First-principles data

1. SnCs<sub>2</sub>H<sub>6</sub> [P-3m1, no. 164]: MACE-MPA-0 (machine-learned potential) lowest zone-center optical phonon frequency (negative if imaginary) 42.50 cm^-1
2. Mn<sub>2</sub>CSb [P6<sub>3</sub>/mmc, no. 194]: HSE06 total magnetic moment per atom 2.05 μB/atom
3. CrB-type niobium monoboride, biaxially strained by +1.6% in the (001) plane: r2SCAN electronic density of states near the Fermi level (within about 0.2 eV) 0.239 states/eV per atom, Fermi velocity averaged over the Fermi surface 6.022 10⁵ m/s, energy difference ΔE with respect to the unstrained lattice 10.24 meV per atom, average of the two in-plane principal stresses (tension taken as positive) 8.678 GPa
4. NbRb<sub>3</sub>Se<sub>3</sub>Te [R3m, no. 160]: r²SCAN+D3(BJ) formation energy per atom -1.23 eV/atom
5. Ag<sub>2</sub>ScNaCl<sub>6</sub> [R3, no. 146], biaxially strained by +1.5% in the (0001) plane: LDA volume 22.3 Å³/atom
6. Bi2Li2RbK3 [Pm]: HISS volume 38.6 Å³/atom
7. TiRh2Ga [I4/mmm]: PBEsol bulk modulus B 221 GPa
8. GaInPAs [Pmc2<sub>1</sub>, no. 26]: r2SCAN volume 24.2 Å³/atom